Calculated properties

Calculations on the Si interstitial (Si_i) in diamond-cubic germanium (charge-neutral) with DFT (PBEsol) (remark: from a small supercell, whose images affect the defect strongly) yield a nearest-neighbor Si–Ge distance of 2.41 angstrom, a d(Si–Ge) for the 2nd closest Ge atom of 2.56 angstrom, a distance from Si to each of its 3rd to 4th closest Ge neighbors of 2.59 angstrom and a distance from Si to each of its 5th through 7th closest Ge neighbors of 2.97 angstrom. With HSE06 hybrid DFT, we obtain for zinc blende Ge0.5Si0.5 in F-43m (ordered approximant) a silicon–germanium distance for the 4 closest germanium neighbors of 2.40 angstrom and a stretching force constant between silicon and each of its 4 nearest germanium atoms of 7.7 eV/Å².